Simulation summary

Crystal & Space group & System & Functional & Remark & Result \\
\hline
dried amorphous SiO2, with strained, exposed Si and 1.4 free OH per nm² & - & reaction SiH3Me → SiH2Me* + H* (opening one of the surface's Si-O bonds; SiH3Me = methylsilane), 1.45 nm² cell, gas at 10 Pa & transition-state theory on ωB97M-V//r²SCAN+rVV10 & r2SCAN+rVV10 missed its lab check on sticking probabilities; one patch of a glass that a learned potential made; the product can fall back, so it assumes a further step that takes 1 s; the slab has a lower form & log10 of the site-normalised net rate (s⁻¹) at 150 °C, parallel reactions not considered 0.2; log10 of the site-normalised net rate (s⁻¹) at 250 °C, parallel reactions not considered 0.2; log10 of the site-normalised net rate (s⁻¹) at 350 °C, parallel reactions not considered 0.1; log10 of the site-normalised net rate (s⁻¹) at 450 °C, parallel reactions not considered -0.9 \\
the aqueous cleavage of the B-O bond of B(OH)2-OSi(OH)3 (a cluster model of borosilicate glass) by water (helped by NH3) & - & 3 further explicit waters, etchant at 1 mol/L, associative path & ωB97M-V/C-PCM//B3LYP-D4 & this method missed its lab check; the change with temperature is unreliable & decadic logarithm of the Eyring–Polanyi rate per bond in s⁻¹ at 80 °C with etchant at 1 mol dm⁻³ 4.2 \\
indium gallium zinc oxide (InGaZnO$_4$) & P2/m & Al$_\text{Ga}$-V$_\text{Zn}$ complex, Ga and Zn ordered in rows, charge -2 & DFT (r2SCAN) & such values missed their lab check, which had only other elements & Zn 2p E$_B$(defective) − E$_B$(pristine) in the initial-state picture for an atom 2.5 Å from the defect centre -0.84 eV; Zn 2p E$_B$(defective) − E$_B$(pristine) in the initial-state picture for an atom 2.8 Å from the defect centre -0.70 eV; Ga 2p E$_B$(defective) − E$_B$(pristine) in the initial-state picture for an atom 3.5 Å from the defect centre -0.92 eV; Zn 2p E$_B$(defective) − E$_B$(pristine) in the initial-state picture for an atom 3.6 Å from the defect centre -0.54 eV; initial-state Ga 2p ΔBE referenced to the defect-free host (1 atom, distance to defect center 4.2 Å, algebraic minimum over 2 nonequivalent sites at that distance) -0.91 eV; initial-state Ga 2p core-level binding energy shift relative to the pristine crystal for an atom 4.2 Å from the defect center (higher value of 2 inequivalent site types at that distance) -0.45 eV \\
divanadium phosphide (V$_2$P) & Pnma & r2SCAN structure, axes b < a < c & PBEsol + Boltzmann transport with a constant mean free path & not checked against measurements & transverse orbital magnetoresistance ratio averaged over three axes for field times mean free path of 100 T nm 2.4 %; transverse orbital magnetoresistance ratio averaged over three axes for field times mean free path of 1000 T nm 51 %; longitudinal orbital magnetoresistance Δρ/ρ at Bℓ = 100 T nm, averaged over three axes 1.2 %; longitudinal orbital magnetoresistance Δρ/ρ at Bℓ = 1000 T nm, averaged over three axes 23 % \\
bare Ru(0001) & - & surface Ru atom (bonded to 9 Ru, and to C and W of the adsorbate; level with the adsorbate-free surface's top heavy atom; one of 2 alike) beside the adsorbed product of the step W(CO)5* → W(CO)4* + CO* (earlier: W(CO)6 dissociates at its bond to CO), coverage 0.99 per nm² & r²SCAN+rVV10 & the product may have lower forms & smallest bond length d(Ru–Ru) 2.63 Å; maximum Ru–Ru bond length 2.75 Å; Ru–C bond length to the adsorbate 2.09 Å; Ru–W bond length to the adsorbate 2.59 Å \\
amorphous Al2O3 with 7.2 OH per nm² & - & N atom (bonded to 2 C and Si) of intact adsorbed SiH2(NMe2)2, coverage 0.90 per nm² & r²SCAN+rVV10 & one small patch, and a learned potential made the glass; the surface is metastable, as it has a lower form & bond distance R(N–C) 1.45 Å; bond distance R(N–Si) 1.71 Å; height z (z = 0 at the top heavy atom of the adsorbate-free surface) 2.0 Å \\
IrO$_2$/Ir(111) & - & - & detailed balance with unit sticking on rev-vdW-DF2 & this method missed its lab check on binding energies & log10 of the desorption rate constant in s⁻¹ at 200 °C -26.1; log10 of the desorption rate constant in s⁻¹ at 300 °C -18.5; log10 of the desorption rate constant in s⁻¹ at 400 °C -13.2 \\
Cl atom transfer from adsorbed SiHCl$_3$ to the Si-terminated TaSi$_2$(10$\bar{1}$2) surface, leaving SiHCl$_2$* & - & - & rev-vdW-DF2 & not checked against measurements & Δ$_r$E for separately adsorbed species -0.98 eV \\
Nb & Im-3m & (100) surface, 16.5 Å slab, relaxed in the 1×1 cell, cut between atomic planes 1.65 Å apart, for the outermost Nb atom & DFT (r2SCAN) & - & out-of-plane displacement Δz from the bulk site (positive outward) -0.22 Å; magnitude of the lateral shift from the unrelaxed bulk position 0.00 Å; Bader effective charge Q -0.09 e; nearest-neighbour Nb-Nb distance 2.737 Å \\
Te-doped Si (Fd-3m, 3.12 at.% substitutional Te, 1.5×10²¹ cm⁻³) & - & periodic array of neutral dopants, at the undoped r2SCAN lattice, no spin-orbit coupling & HSE06 on r²SCAN geometries & not checked against measurements & E$_F$ − E$_C$ (rigid-band approximation, undoped host at the same electron concentration) 0.536 eV; density of states at the Fermi energy for a rigid-band model of the pristine host with equal electron density 9.8e+21 per eV per cm³ \\
amorphous HfO$_2$ with 6.7 OH/nm² & - & reaction O-H* + Ru(tmm)(CO)3 → O-Ru(CO)3(tmm·H)* (Ru(tmm)(CO)3 = tricarbonyl(trimethylenemethane)ruthenium) at a full inhibitor layer of acetylacetone (enol) (bound by Hacac + OH* → C5H7O2* + H2O; 3.3 per nm²), less one molecule per cell,, 1.19 nm² cell & rev-vdW-DF2//r²SCAN+rVV10 & not checked against measurements; a higher saddle may lie on the way; an unconfirmed saddle; one patch of a glass that a learned potential made & transition-state energy relative to the separated reactants 1.59 eV; activation energy from the adsorbed state 2.01 eV; increase in TS energy caused by the inhibitor, relative to the uninhibited surface, each at its best site 1.06 eV \\
gaseous Ni(CO)3(SMe2) & - & name: tricarbonyl(dimethyl sulfide)nickel & B2GP-PLYP-D3(BJ)//ωB97X-D3(BJ) & not checked against measurements; spin-contaminated & vertical detachment energy (VDE) of the anion as a loosely bound fragment complex 1.14 eV \\
aqueous cleavage of the Si-P bond of SiH2(OH)-PH2 (a cluster model of phosphorus-doped silicon) by HF & - & 3 further explicit waters, etchant at 1 mol/L, associative path & LC-ωPBE-D3(BJ)/SMD//B3LYP-D4 & this method missed its lab check & ΔG‡(25 °C, largest rise from reactants or any earlier minimum) 54.2 kJ/mol; decadic logarithm of the Eyring–Polanyi rate per bond in s⁻¹ at 25 °C with etchant at 1 mol dm⁻³ 3.3 \\
(110) face of silicon capped with chlorine atoms & - & reaction SiH4(g) + Cl* → SiH3* + HCl(g) (exchange with a surface group; the two bonds swap partners) at a surface Si atom, 1.25 nm² cell & transition-state theory on HSE06-D3(BJ)//r²SCAN+rVV10 & not checked against measurements; includes the strain of a crowded layer & log rate (base 10, s⁻¹ per free site) with the gas at 1 Torr as the initial state, at 400 °C -22.7; log rate (base 10, s⁻¹ per free site) with the gas at 1 Torr as the initial state, at 600 °C -16.8; log rate (base 10, s⁻¹ per free site) with the gas at 1 Torr as the initial state, at 800 °C -13.1; log rate (base 10, s⁻¹ per free site) with the gas at 1 Torr as the initial state, at 1000 °C -10.5; common logarithm of the rate constant in s⁻¹ for the adsorbed reactant to cross the barrier at 400 °C -15.8 \\
the gas-phase reaction Pt(CO)3(CNMe) → Pt(CO)2(CNMe) + CO & - & CNMe: methyl isocyanide & a collision-limit estimate on PBE0-D3(BJ) & not checked against measurements; at the collision or kT/h limit & log10 of an upper bound on the high-pressure rate constant in s⁻¹ at 400 °C 13.1 \\
Pca2₁ HfO$_2$ with 75% Zr on the cation sites & - & stress-free, one quasi-random Zr24Hf8O64 cell, single domain, axis 1 the long one and 3 along the polarization as counted from fluorite & DFT-PBEsol & not checked against measurements & e$_{33}$ -1.50 C/m2; e$_{31}$ -1.55 C/m2; e$_{32}$ -1.68 C/m2; e$_{15}$ -0.25 C/m2; e$_{24}$ 0.76 C/m2 \\
interstitial H at the coincidence interface of Si-terminated CoSi2(111) with N-terminated wurtzite AlN(000-1) & - & one solute atom per 1.10 nm², matched at 9:13 surface cells, rotated by 13.9°, AlN strained by 0.7% and 0.7% & RPBE & the same calculation in r2SCAN missed its lab check; an idealized interface, with no sites tried inside the AlN; the conductor would break within itself first & Rice-Wang strengthening energy per solute atom (positive = strengthening, negative = embrittling), solute remaining on the CoSi$_2$ surface 0.01 eV \\
Lu–Au pair (neutral atoms, isolated) & - & lowest electronic state found, the interaction energy over the bare nuclei's repulsion & scalar-relativistic r²SCAN & not checked against measurements & screening function at an interatomic distance of 1 Å 0.00359; screening function at an interatomic distance of 1.1 Å 0.00243; screening function at an interatomic distance of 1.2 Å 0.00165; screening function at an interatomic distance of 1.3 Å 0.00113; screening function at an interatomic distance of 1.4 Å 0.000765; screening function at an interatomic distance of 1.5 Å 0.000510 \\
gaseous TaOCl2 & - & name: dichlorooxotantalum & ωB97X-D3(BJ) & - & Hirshfeld charge of the tantalum atom 0.68 e; Hirshfeld charge of the oxygen atom -0.37 e; per-atom Cl Hirshfeld charge -0.15 e; Hirshfeld spin population ρ$_{spin}$(Ta) 0.98; Hirshfeld spin population ρ$_{spin}$(O) -0.01; Hirshfeld spin population ρ$_{spin}$ of each Cl 0.01 \\
reaction Ru(Cp)* → Ru(cyclo[CCHCHCHCH])* + H* on Ru/Si-terminated CsCl-type RuSi(110) & - & - & optB88-vdW//rev-vdW-DF2 & the same calculation in rev-vdW-DF2 missed its lab check & energy barrier for the surface reaction from the adsorbed initial state 1.60 eV \\
loss of one F atom from adsorbed CH$_3$F to the Al/Rh-terminated RhAl(110) surface, leaving CH$_3$* and F* & - & - & rev-vdW-DF2 & - & length of the breaking C-F bond in the transition state 2.04 Å; absolute value of the transition-state imaginary frequency, frozen slab 336 cm^-1; Bader charge on the adsorbate in the transition state (net) -0.52 e; ZPE(TS) − ZPE(reactant state) -0.13 eV \\
wurtzite-structure AlN containing 16.7 at.% calcium and 16.7 at.% silicon relative to total cations & - & (0001) film at -2% biaxial strain, one quasi-random Al32Ca8Si8N48 cell & DFT-PBEsol & the same calculation in HSE06 missed its lab check & calculated band-gap energy (counting any defect levels) 2.5 eV \\
pristine (001) facet of C54-type TiSi$_2$ & - & N atom (bonded to O and N, and to Si and Ti of the surface) of intact adsorbed N2O, coverage 0.64 per nm² & r²SCAN ΔSCF on r²SCAN+rVV10 geometries & its lab check passed, but had no case like this; the thin slab distorts; the surface is metastable, as it has a lower form; at best metastable, as a reacted form is lower & N 1s binding energy (referenced to the Fermi level, calibrated to one measured line) 399.95 eV \\
gaseous WCl6 & - & name: tungsten hexachloride & ωB97M-V//ωB97X-D3(BJ) & - & W 5d weight in the excess-electron MO of the relaxed anion 62 %; Cl 3p weight in the excess-electron MO of the relaxed anion 35 %; rms radius of the anion orbital holding the extra electron after geometry relaxation 1.8 Å \\